Computed values

With the bands' velocities (r2SCAN, with PBEsol's spin-orbit correction), we obtain for B2Nb2Ta (space group P4/mbm, no. 127) a plasma frequency (r2SCAN, with any SOC correction) of 4.52 eV.